{"formula": "Ta54C", "sg": "P4/mmm", "case": "non-spin-polarized", "xc": "r2SCAN meta-GGA", "E_f [eV/atom]": -0.02}
{"formula": "α-GaPO4", "sg": "P3121", "xc": "r2SCAN meta-GGA", "E_f [eV/atom]": -2.31, "expt.": "formation enthalpy = -2.441 eV/atom (trigonal)"}